DFT results

HfTi$_{2}$NiCu$_{2}$Al$_{3}$ (space group Amm2) by r²SCAN => unscreened Drude plasma frequency ħω_p 2.42 eV, unscreened plasma energy (minimum over polarisation directions) 1.67 eV, ħω of the lowest plasmon 16.39 eV, quasi-static Q$_{LSPR}$ (−ε$_{1}$/ε$_{2}$) at 633 nm 0.03, solar-weighted absorptance of an optically thick sample 43 %, visible transmittance T$_{vis}$ at a film thickness of 10 nm 23 %
Pd3Sn2P (space group Cmc21) by r²SCAN => unscreened Drude plasma frequency ħω_p 3.75 eV, unscreened plasma energy (minimum over polarisation directions) 3.64 eV, ħω of the lowest plasmon 16.39 eV, quasi-static Q$_{LSPR}$ (−ε$_{1}$/ε$_{2}$) at 633 nm 0.18, solar-weighted absorptance of an optically thick sample 39 %, visible transmittance T$_{vis}$ at a film thickness of 10 nm 21 %
Pt2Ag4Au3 (space group P-1) by r²SCAN => unscreened Drude plasma frequency ħω_p 6.50 eV, unscreened plasma energy (minimum over polarisation directions) 6.24 eV, quasi-static Q$_{LSPR}$ (−ε$_{1}$/ε$_{2}$) at 633 nm 0.57, solar-weighted absorptance of an optically thick sample 32 %, visible transmittance T$_{vis}$ at a film thickness of 10 nm 31 %, hyperbolic bandwidth 0.00 eV
Ca2Rh5Si4 (space group Fmmm) by r²SCAN => unscreened Drude plasma frequency ħω_p 4.28 eV, unscreened plasma energy (minimum over polarisation directions) 2.37 eV, ħω of the lowest plasmon 18.30 eV, quasi-static Q$_{LSPR}$ (−ε$_{1}$/ε$_{2}$) at 633 nm 0.15, solar-weighted absorptance of an optically thick sample 44 %, visible transmittance T$_{vis}$ at a film thickness of 10 nm 37 %
Sr2Pt6GeP (space group Pmmn) by r²SCAN => unscreened Drude plasma frequency ħω_p 3.38 eV, unscreened plasma energy (minimum over polarisation directions) 3.05 eV, ħω of the lowest plasmon 12.04 eV, solar-weighted absorptance of an optically thick sample 41 %, visible transmittance T$_{vis}$ at a film thickness of 10 nm 27 %, hyperbolic bandwidth 0.00 eV
SrPd2In3 (space group Cmcm) by r²SCAN => unscreened Drude plasma frequency ħω_p 4.35 eV, unscreened plasma energy (minimum over polarisation directions) 3.45 eV, ħω of the lowest plasmon 11.30 eV, quasi-static Q$_{LSPR}$ (−ε$_{1}$/ε$_{2}$) at 633 nm 0.27, solar-weighted absorptance of an optically thick sample 39 %, visible transmittance T$_{vis}$ at a film thickness of 10 nm 29 %
HoMnGe (space group Pnma) by r²SCAN => unscreened Drude plasma frequency ħω_p 1.94 eV, unscreened plasma energy (minimum over polarisation directions) 1.82 eV, ħω of the lowest plasmon 15.65 eV, solar-weighted absorptance of an optically thick sample 52 %, visible transmittance T$_{vis}$ at a film thickness of 10 nm 29 %, hyperbolic bandwidth 0.00 eV
B1 DyAs by r²SCAN => unscreened Drude plasma frequency ħω_p 2.03 eV, ħω of the lowest plasmon 11.29 eV, solar-weighted absorptance of an optically thick sample 63 %, visible transmittance T$_{vis}$ at a film thickness of 10 nm 41 %, ⟨ε$_{2}$^inter⟩ (800–2500 nm) 7.1
Sc$_{6}$CN$_{2}$S$_{3}$ (space group C2/m) by r²SCAN => unscreened Drude plasma frequency ħω_p 4.13 eV, unscreened plasma energy (minimum over polarisation directions) 3.38 eV, ħω of the lowest plasmon 1.52 eV, width of the transparency window above the plasmon 0.00 eV, solar-weighted absorptance of an optically thick sample 62 %, visible transmittance T$_{vis}$ at a film thickness of 10 nm 65 %
Sr$_{2}$Pd$_{2}$Al (space group Fdd2) by r²SCAN => unscreened Drude plasma frequency ħω_p 2.48 eV, unscreened plasma energy (minimum over polarisation directions) 1.95 eV, ħω of the lowest plasmon 7.34 eV, quasi-static Q$_{LSPR}$ (−ε$_{1}$/ε$_{2}$) at 633 nm 0.67, solar-weighted absorptance of an optically thick sample 39 %, visible transmittance T$_{vis}$ at a film thickness of 10 nm 42 %
LaNi4B (space group P6/mmm) by r²SCAN => unscreened Drude plasma frequency ħω_p 3.36 eV, unscreened plasma energy (minimum over polarisation directions) 2.37 eV, quasi-static Q$_{LSPR}$ (−ε$_{1}$/ε$_{2}$) at 633 nm 0.06, solar-weighted absorptance of an optically thick sample 40 %, visible transmittance T$_{vis}$ at a film thickness of 10 nm 20 %, ⟨ε$_{2}$^inter⟩ (800–2500 nm) 41
MgNiRuGa (space group Pmmm) by r²SCAN => unscreened Drude plasma frequency ħω_p 4.93 eV, unscreened plasma energy (minimum over polarisation directions) 3.97 eV, ħω of the lowest plasmon 17.54 eV, quasi-static Q$_{LSPR}$ (−ε$_{1}$/ε$_{2}$) at 633 nm 0.07, solar-weighted absorptance of an optically thick sample 42 %, visible transmittance T$_{vis}$ at a film thickness of 10 nm 24 %
YNiGa$_{4}$ (space group Cmcm) by r²SCAN => unscreened Drude plasma frequency ħω_p 4.79 eV, unscreened plasma energy (minimum over polarisation directions) 3.64 eV, ħω of the lowest plasmon 14.58 eV, quasi-static Q$_{LSPR}$ (−ε$_{1}$/ε$_{2}$) at 633 nm 0.13, solar-weighted absorptance of an optically thick sample 35 %, visible transmittance T$_{vis}$ at a film thickness of 10 nm 17 %
Sr$_{5}$Ag$_{5}$Zn$_{2}$ (space group C2/m) by r²SCAN => unscreened Drude plasma frequency ħω_p 3.50 eV, unscreened plasma energy (minimum over polarisation directions) 3.32 eV, ħω of the lowest plasmon 4.52 eV, width of the transparency window above the plasmon 0.00 eV, quasi-static Q$_{LSPR}$ (−ε$_{1}$/ε$_{2}$) at 633 nm 0.98, solar-weighted absorptance of an optically thick sample 31 %
Ca$_{4}$AgIn (space group P2$_{1}$/m) by r²SCAN => unscreened Drude plasma frequency ħω_p 2.33 eV, unscreened plasma energy (minimum over polarisation directions) 2.04 eV, ħω of the lowest plasmon 9.90 eV, quasi-static Q$_{LSPR}$ (−ε$_{1}$/ε$_{2}$) at 633 nm 0.85, solar-weighted absorptance of an optically thick sample 35 %, visible transmittance T$_{vis}$ at a film thickness of 10 nm 43 %
ZrCuAl (space group Imma) by r²SCAN => unscreened Drude plasma frequency ħω_p 3.79 eV, unscreened plasma energy (minimum over polarisation directions) 3.44 eV, ħω of the lowest plasmon 16.20 eV, quasi-static Q$_{LSPR}$ (−ε$_{1}$/ε$_{2}$) at 633 nm 0.24, solar-weighted absorptance of an optically thick sample 41 %, visible transmittance T$_{vis}$ at a film thickness of 10 nm 30 %
Ta$_{2}$Cr$_{3}$Co (space group R$\bar{3}$m) by r²SCAN => unscreened Drude plasma frequency ħω_p 4.02 eV, unscreened plasma energy (minimum over polarisation directions) 3.89 eV, ħω of the lowest plasmon 10.10 eV, solar-weighted absorptance of an optically thick sample 38 %, visible transmittance T$_{vis}$ at a film thickness of 10 nm 12 %, hyperbolic bandwidth 0.00 eV
HfCoRhSn (space group F$\bar{4}$3m) by r²SCAN => unscreened Drude plasma frequency ħω_p 2.21 eV, ħω of the lowest plasmon 15.31 eV, interband threshold energy E$_{ib}$ 0.70 eV, solar-weighted absorptance of an optically thick sample 53 %, visible transmittance T$_{vis}$ at a film thickness of 10 nm 16 %, ⟨ε$_{2}$^inter⟩ (800–2500 nm) 8.4
BaMg$_{3}$Ni (space group Pm$\bar{3}$m) by r²SCAN => unscreened Drude plasma frequency ħω_p 3.35 eV, ħω of the lowest plasmon 9.73 eV, solar-weighted absorptance of an optically thick sample 51 %, visible transmittance T$_{vis}$ at a film thickness of 10 nm 25 %, ⟨ε$_{2}$^inter⟩ (800–2500 nm) 12
V$_{5}$Al$_{3}$ (space group I4/mmm) by r²SCAN => unscreened Drude plasma frequency ħω_p 3.26 eV, unscreened plasma energy (minimum over polarisation directions) 3.12 eV, ħω of the lowest plasmon 18.46 eV, solar-weighted absorptance of an optically thick sample 41 %, visible transmittance T$_{vis}$ at a film thickness of 10 nm 19 %, hyperbolic bandwidth 0.00 eV
SrLa$_{2}$Ir (space group R$\bar{3}$m) by r²SCAN => unscreened Drude plasma frequency ħω_p 2.83 eV, unscreened plasma energy (minimum over polarisation directions) 2.74 eV, ħω of the lowest plasmon 9.89 eV, quasi-static Q$_{LSPR}$ (−ε$_{1}$/ε$_{2}$) at 633 nm 0.80, solar-weighted absorptance of an optically thick sample 44 %, visible transmittance T$_{vis}$ at a film thickness of 10 nm 55 %
ScZnGa$_{2}$ (space group Cmcm) by r²SCAN => unscreened Drude plasma frequency ħω_p 4.39 eV, unscreened plasma energy (minimum over polarisation directions) 4.08 eV, ħω of the lowest plasmon 14.26 eV, solar-weighted absorptance of an optically thick sample 42 %, visible transmittance T$_{vis}$ at a film thickness of 10 nm 18 %, hyperbolic bandwidth 0.00 eV
HgBiAs (space group R3m) by r2SCAN+rVV10 => unscreened Drude plasma frequency ħω_p 2.68 eV, ħω of the lowest plasmon 12.26 eV, interband threshold energy E$_{ib}$ 0.38 eV, solar-weighted absorptance of an optically thick sample 50 %, visible transmittance T$_{vis}$ at a film thickness of 10 nm 14 %, hyperbolic bandwidth 0.00 eV
Mg$_{3}$Pd$_{2}$Zn$_{3}$ (space group Cmcm) by r²SCAN => unscreened Drude plasma frequency ħω_p 6.35 eV, unscreened plasma energy (minimum over polarisation directions) 5.54 eV, ħω of the lowest plasmon 12.15 eV, quasi-static Q$_{LSPR}$ (−ε$_{1}$/ε$_{2}$) at 633 nm 1.7, solar-weighted absorptance of an optically thick sample 23 %, visible transmittance T$_{vis}$ at a film thickness of 10 nm 37 %
TiV$_{6}$Mn$_{2}$ (space group C2/m) by r²SCAN => unscreened Drude plasma frequency ħω_p 4.52 eV, unscreened plasma energy (minimum over polarisation directions) 3.62 eV, ħω of the lowest plasmon 10.55 eV, solar-weighted absorptance of an optically thick sample 37 %, visible transmittance T$_{vis}$ at a film thickness of 10 nm 13 %, hyperbolic bandwidth 0.00 eV
LaTa$_{2}$Ir$_{2}$ (space group I4/mmm) by r²SCAN => unscreened Drude plasma frequency ħω_p 4.46 eV, unscreened plasma energy (minimum over polarisation directions) 3.47 eV, ħω of the lowest plasmon 14.24 eV, solar-weighted absorptance of an optically thick sample 48 %, visible transmittance T$_{vis}$ at a film thickness of 10 nm 22 %, hyperbolic bandwidth 0.00 eV
Er$_{4}$Co$_{3}$Ga$_{16}$ (space group P4/mmm) by r²SCAN => unscreened Drude plasma frequency ħω_p 2.76 eV, unscreened plasma energy (minimum over polarisation directions) 1.59 eV, ħω of the lowest plasmon 14.91 eV, solar-weighted absorptance of an optically thick sample 41 %, visible transmittance T$_{vis}$ at a film thickness of 10 nm 15 %, hyperbolic bandwidth 0.00 eV
CuMg$_{6}$CoO$_{8}$ (space group P4/mmm) by r2SCAN+U => unscreened Drude plasma frequency ħω_p 1.78 eV, unscreened plasma energy (minimum over polarisation directions) 0.51 eV, ħω of the lowest plasmon 1.28 eV, width of the transparency window above the plasmon 4.01 eV, solar-weighted absorptance of an optically thick sample 81 %, visible transmittance T$_{vis}$ at a film thickness of 10 nm 91 %
Y2ScPt2 (space group P4/mbm) by r²SCAN => unscreened Drude plasma frequency ħω_p 2.56 eV, unscreened plasma energy (minimum over polarisation directions) 2.33 eV, ħω of the lowest plasmon 12.90 eV, quasi-static Q$_{LSPR}$ (−ε$_{1}$/ε$_{2}$) at 633 nm 0.29, solar-weighted absorptance of an optically thick sample 41 %, visible transmittance T$_{vis}$ at a film thickness of 10 nm 30 %
Sr$_{4}$Pd$_{5}$P$_{5}$ (space group Cmcm) by r²SCAN => unscreened Drude plasma frequency ħω_p 3.17 eV, unscreened plasma energy (minimum over polarisation directions) 2.24 eV, ħω of the lowest plasmon 14.28 eV, solar-weighted absorptance of an optically thick sample 55 %, visible transmittance T$_{vis}$ at a film thickness of 10 nm 49 %, hyperbolic bandwidth 0.00 eV
Ag$_{2}$CuTeS$_{4}$ (space group I$\bar{4}$) by r²SCAN => unscreened Drude plasma frequency ħω_p 1.79 eV, unscreened plasma energy (minimum over polarisation directions) 1.48 eV, ħω of the lowest plasmon 15.05 eV, solar-weighted absorptance of an optically thick sample 66 %, visible transmittance T$_{vis}$ at a film thickness of 10 nm 37 %, hyperbolic bandwidth 0.00 eV
Sc$_{3}$MgCu$_{2}$ (space group P4/mmm) by r²SCAN => unscreened Drude plasma frequency ħω_p 4.17 eV, unscreened plasma energy (minimum over polarisation directions) 3.68 eV, ħω of the lowest plasmon 12.69 eV, quasi-static Q$_{LSPR}$ (−ε$_{1}$/ε$_{2}$) at 633 nm 0.47, solar-weighted absorptance of an optically thick sample 40 %, visible transmittance T$_{vis}$ at a film thickness of 10 nm 40 %